First-principles data

- Ir6ZnAl5 (space group P4/mmm): DFT-r2SCAN shear modulus 137 GPa, Young's modulus 347 GPa
- Ba2Lu2Se5 (space group Cmc21): DFT-r2SCAN total magnetic moment per atom 0.0 μB per atom